Calculated properties

TiWIr<sub>2</sub>O<sub>8</sub> (Pm) by CHGNet 0.3.0 (machine-learned potential) -> cell volume per atom 11 Å³ per atom
TiSi<sub>3</sub>O<sub>8</sub> (Fmm2) by DFT-r2SCAN -> ΔE<sub>f</sub> -3.1 eV atom⁻¹
Sn<sub>3</sub>GeO<sub>8</sub> (I-42m), at the lattice parameters of Zr<sub>3</sub>GeO<sub>8</sub> by HSE06@PBE -> calculated band-gap energy 2.2 eV
WTa<sub>2</sub>N<sub>3</sub> (P-62m) by PBE+rVV10L (remark: doubtful: it includes the strain energy of another functional's geometry) -> ΔE<sub>f</sub> -0.9 eV atom⁻¹